DFT results

gas-phase reaction Sr(dmae)2 → Sr(dmae) + dmae, dmae: 2-dimethylaminoethoxo
functional: PBE0-D3(BJ)
remark: not checked against measurements
bond dissociation enthalpy at 298 K: 399.7 kJ/mol
reaction entropy at 298 K and 1 bar: 202 J/(mol K)

amorphous InGaZnO_x (In/Ga/Zn molar ratio 1/4/1), Ga atom (neighbours O at 1.81, 1.88, 1.90 and 1.95 Å; nearest metal Ga at 2.75 Å; 2.08 Å from the defect) at an O vacancy (charge +1; the missing O was bonded to 3 Ga; nearest metals Ga at 1.7 Å, Ga at 2.0 Å, Ga at 2.1 Å, Ga at 2.8 Å and Ga at 3.4 Å)
functional: LAK on r2SCAN geometries
remark: not checked against measurements; a learned potential made the glass; the isotropic part lacks core polarization; this form is never the stable one in HSE06
isotropic ⁶⁹Ga hyperfine coupling: 59.9 MHz
principal ⁶⁹Ga hyperfine value (smallest in size): 52.0 MHz
principal ⁶⁹Ga hyperfine value (middle in size): 54.6 MHz
principal ⁶⁹Ga hyperfine value (largest in size): 73.2 MHz

Si3N4 on the polar faces of GaN, N atom (bonded to 3 Si at 1.72 to 1.80 Å; 3.0 Å from the defect's centre; 4.2 Å into the amorphous Si3N4 from the interface at the Ga face (0001) of GaN) at an N vacancy (charge -1; 5.1 Å into the amorphous Si3N4 from the interface at the Ga face (0001) of GaN) in a stack
functional: r2SCAN ΔSCF on HSE06 geometries
remark: atoms' shifts narrowly missed their lab check; one small model of the interface; includes a wider rearrangement of the stack; includes this model's interface dipole
core-level N 1s binding-energy shift (relative to the mean line inside the GaN without the defect): -0.87 eV

amorphous InGaZnO4 of low density (5.53 g/cm³), Zn atom (bonded to 4 O; 3.15 Å from the defect) at an O vacancy holding one H (charge +1; as H on metal; the missing O was bonded to 1 Ga and 2 Zn; nearest metals Ga at 1.7 Å, Zn at 2.0 Å, Ga at 3.0 Å, Zn at 3.1 Å and Ga at 3.7 Å)
functional: HSE06 on r2SCAN geometries
remark: such values missed their lab check; a learned potential made the glass
quadrupole coupling C_Q of ⁶⁷Zn: 34.1 MHz

hafnon (HfSiO4), defect pair of a N substitutional on O and an O vacancy, charge 0, spin 1/2, about Cs symmetry, nucleus: Si with 1 N at 1.63 Å and 2 O at 1.64 Å, with the most spin
functional: HSE06
remark: this charge is never the stable one; the isotropic part lacks core polarization
principal ²⁹Si hyperfine value (smallest in size): -249 MHz
principal ²⁹Si hyperfine value (middle in size): -251 MHz
principal ²⁹Si hyperfine value (largest in size): -359 MHz

SrHfO3 perovskite (2 Y_Hf + 1 O vacancy per 8 f.u.), most stable configuration found, fully relaxed, Pm symmetry, pseudocubic a ≤ b ≤ c, clamped single-domain values at 0 K
functional: r2SCAN+rVV10 with PBEsol's Born charges and ε∞
remark: this method missed its lab check
lowest principal static permittivity: 23.0
middle principal static permittivity: 26.1
highest principal static permittivity: 31.3

reaction Ge(GeH3)(OH)2-GeH3 + OH⁻ (Ge-Ge cleavage, aqueous, Ge cluster model), 3 additional explicit water molecules, 1 M etchant, associative mechanism
functional: ωB97M-V/C-PCM//B3LYP-D4
remark: this method missed its lab check
Gibbs energy of the reactant complex relative to the separated reactants (25 °C): 5.5 kJ/mol
Gibbs energy of the first transition state relative to the separated reactants (Ge-O forms and H transfer, 25 °C): 31.2 kJ/mol
Gibbs energy of the first intermediate relative to the separated reactants (adduct, 25 °C): 16.0 kJ/mol
Gibbs energy of the second transition state relative to the separated reactants (Ge-Ge breaks, 25 °C): 38.1 kJ/mol
Gibbs energy of the second intermediate relative to the separated reactants (with the bond broken and a new group on the center, 25 °C): 31.5 kJ/mol
Gibbs energy of the third transition state relative to the separated reactants (H transfer, 25 °C): 60.4 kJ/mol

amorphous In-Ga mixed oxide with a molar In-to-Ga ratio of 1:1, O atom (neighbours In at 2.19 Å (which has 4 O), In at 2.20 Å (5 O), In at 2.21 Å (6 O), In at 2.24 Å (5 O); 2.76 Å from the defect) at an O vacancy (charge 0; the missing O was bonded to 2 In and 1 Ga; nearest metals Ga at 1.7 Å, In at 1.9 Å, In at 2.0 Å, Ga at 3.7 Å and In at 3.7 Å)
functional: r2SCAN
remark: not checked against measurements; a learned potential made the glass; the structure isn't a minimum in HSE06; with the core hole its sign may differ
initial-state O 1s binding-energy shift (relative to its element's mean in the defect-free film): 0.38 eV
initial-state O 1s binding-energy shift (relative to the same atom without the defect): 0.24 eV

H2O on O-precovered Mo(110) (half monolayer, threefold hollows, 2×1 periodicity), molecularly adsorbed at 0.89 per nm²
functional: vdW-DF2
shortest bond from adsorbate O to surface Mo: 2.44 Å

gas-phase dissociative electron attachment e⁻ + GaF3(SMe2) → GaF2(SMe2)⁻ (as loosely held pieces) + F
functional: ωB97M-V//ωB97X-D3(BJ)
remark: not checked against measurements
thermochemical threshold energy at 0 K: 3.02 eV

amorphous HfO2 with 6.7 OH per nm², reaction benzotriazole → C6H4N3* + H* (by N-H scission), 1.19 nm² cell, gas at 10 Pa
functional: transition-state theory on HSE06-D3(BJ)//r2SCAN+rVV10
remark: r2SCAN+rVV10 missed its lab check on sticking probabilities; one patch of a glass that a learned potential made
Arrhenius activation energy of the reaction from the adsorbed state (250 °C): 0.08 eV
log10 of the rate constant of the reaction from the adsorbed state in s⁻¹ (250 °C): 11.9
log10 of the reverse rate constant in s⁻¹ (250 °C): 12.9
log10 of the forward rate per site in s⁻¹, ignoring the reverse reaction (250 °C): 4.3

P-doped stepped Ir(211) (one dopant atom on the Ir site 0.7 Å below the surface)
functional: rev-vdW-DF2
remark: this method missed its lab check on pure metals
substitution energy (P taken from gaseous PH3 minus 3/2 H2, Ir returned to solid Ir): -0.81 eV
segregation energy (from the like site 4.6 Å deep, negative if this site is favored): -1.88 eV

gaseous Ge(OEt)2, name: diethoxogermanium
functional: ωB97X-D3(BJ)
shortest Ge-O distance (center to ligand): 1.769 Å
longest Ge-O distance (center to ligand): 1.794 Å
O-Ge-O angle: 98 degrees

gas-phase ligand exchange Cu(dmap)2 + Si2H6 → CuH(dmap) + CH3N(CH3)CH2CH(CH3)OSiH2SiH3, dmap: 1-dimethylamino-2-propoxide
functional: ωB97X-D3(BJ)
Cu-H distance (new bond in the first product): 1.52 Å
Cu-H Mayer bond order (new bond in the first product): 0.94
Hirshfeld charge on the Cu in the first product: 0.47 e
Si-O distance (new bond in the second product): 1.65 Å
Si-O Mayer bond order (new bond in the second product): 1.12
Hirshfeld charge on the Si at the reaction site in the second product: 0.28 e

wurtzite-type GaN with beryllium substituted on 4.17% and tin on 4.17% of the cation sites, stress-free, Ga44Be2Sn2N48 SQS supercell, one configuration, monodomain
functional: HSE06
remark: not checked against measurements
piezoelectric constant e33: 0.77 C/m²
piezoelectric constant e31: -0.41 C/m²
piezoelectric constant e15: -0.28 C/m²
piezoelectric constant e31,f of a clamped film: -0.60 C/m²

otherwise uncovered (10-10) surface of GaN, reaction C2H5* + H* → C2H6(g) (recombinative desorption) at two bonded surface atoms (Ga-C2H5 and N-H), 1.32 nm² surface cell
functional: transition-state theory on r2SCAN+rVV10
remark: this method missed its lab check on barriers
log10 of the rate constant of crossing the barrier in s⁻¹ (700 °C): 1.6
log10 of the rate constant of crossing the barrier in s⁻¹ (900 °C): 3.6
log10 of the rate constant of crossing the barrier in s⁻¹ (1100 °C): 5.1

Si(111) with one F on each top Si atom, etch step (*Si)3Si• + SF4(g) → (*Si)3SiF + SF3(g) (the dangling bond taking F from SF4), 1.15 nm² surface cell
functional: transition-state theory on HSE06-D3(BJ)//r2SCAN+rVV10 with a ωB97M-V cluster correction
remark: r2SCAN+rVV10 missed its lab check on barriers; semilocal DFT tends to lower or remove radicals' barriers
log10 of the rate of crossing the barrier in s⁻¹ (from the gas at 1 Torr, per free site, 25 °C): 0.7
log10 of the rate of crossing the barrier in s⁻¹ (from the gas at 1 Torr, per free site, 250 °C): 1.3
log10 of the rate of crossing the barrier in s⁻¹ (from the gas at 1 Torr, per free site, 600 °C): 1.8
log10 of the rate constant of crossing the barrier in s⁻¹ (from the adsorbed state, 25 °C): 7.6
log10 of the rate constant of crossing the barrier in s⁻¹ (from the adsorbed state, 250 °C): 9.9
log10 of the rate constant of crossing the barrier in s⁻¹ (from the adsorbed state, 600 °C): 11.1

amorphous SiO2 surface with an OH density of 4.1 nm⁻², reaction O-H* + MoF6 → O-MoF5* + HF at a full inhibitor layer of ethanol (bound by EtOH + OH* → C2H5O* + H2O; 3.4 per nm²), less one molecule per cell,, 1.45 nm² supercell
functional: r2SCAN+rVV10
remark: not checked against measurements; one patch of a glass that a learned potential made; the slab has a lower form
transition-state energy (relative to the separated reactants): 0.18 eV
activation barrier (from the adsorbed state): 0.54 eV
reaction energy (from the separated reactants to the adsorbed products): 0.08 eV
reaction energy (from the separated reactants to the separated products): -0.03 eV

β-Si3N4(10-10) slab capped with 4.5 NH2/nm² and 4.5 NH/nm², etch step (*N)3Si(NH2) + HF(g) + HF(g) → (*N)2SiF(NH2) + *NH + HF(g) (HF breaking the Si-N back bond, with a second HF as the proton's relay), 1.32 nm² surface cell
functional: HSE06-D3(BJ)//r2SCAN+rVV10 with a CCSD(T) cluster correction
remark: r2SCAN+rVV10 missed its lab check on barriers; a higher saddle may lie on the way; a lower adsorbed state, with the proton already passed, may exist; a lower path may exist; a proton is already shared or passed in the adsorbed state; the saddle covers only a later part of the step
activation barrier (from the adsorbed state): 2.07 eV

ligand-exchange pathway from NbCl5 + Zn(C2H5)2 to Nb(C2H5)Cl4 + Zn(C2H5)Cl in the gas phase
functional: collision theory for hard spheres 5 Å across
remark: not checked against measurements; no saddle was found, and the real rate may be far lower
log10 of an upper bound on the rate constant in cm³ molecule⁻¹ s⁻¹ (100 °C, high-pressure limit): -9.6
log10 of an upper bound on the rate constant in cm³ molecule⁻¹ s⁻¹ (200 °C, high-pressure limit): -9.6
log10 of an upper bound on the rate constant in cm³ molecule⁻¹ s⁻¹ (300 °C, high-pressure limit): -9.5
log10 of an upper bound on the rate constant in cm³ molecule⁻¹ s⁻¹ (400 °C, high-pressure limit): -9.5

Hf2SnC MAX phase, r2SCAN-relaxed structure
functional: LAK
product ρλ of resistivity and mean free path (constant mean free path, along a): 11.8 ×10⁻¹⁶ Ω m²
product ρλ of resistivity and mean free path (constant mean free path, along c): 20.4 ×10⁻¹⁶ Ω m²
product ρλ of resistivity and mean free path (constant mean free path, from the conductivity's mean over directions): 13.7 ×10⁻¹⁶ Ω m²

gaseous SiMeBr2, name: dibromo(methyl)silicon
functional: PBE0-D3(BJ)//ωB97X-D3(BJ)
remark: not checked against measurements
vertical ionization energy: 8.27 eV
adiabatic ionization energy: 7.20 eV
vertical electron affinity: 1.39 eV
adiabatic electron affinity: 2.26 eV
anion vertical detachment energy: 2.98 eV

formation of the SiH3⁻ fragment ion from gas-phase Si(SiH3)3⁻ by neutral loss of Si(SiH3)2
functional: ωB97M-V//ωB97X-D3(BJ)
remark: not checked against measurements
dissociation energy at 0 K: 3.64 eV

amorphous In-Ga oxide (In:Ga = 2:1), O atom (bonded to 2 In and 1 Ga; 3.96 Å from the defect) at interstitial H (charge -1; as a hydroxyl; nearest metals In at 2.5 Å, Ga at 2.5 Å, In at 2.6 Å, In at 2.6 Å and In at 2.9 Å)
functional: LAK on r2SCAN geometries
remark: such values missed their lab check; a learned potential made the glass; it may ionize in a larger cell; metals trap two of the electrons, and in HSE06 such forms are almost never as stable as charge +1; includes a lasting rearrangement of the glass
quadrupole coupling C_Q of ¹⁷O: 4.27 MHz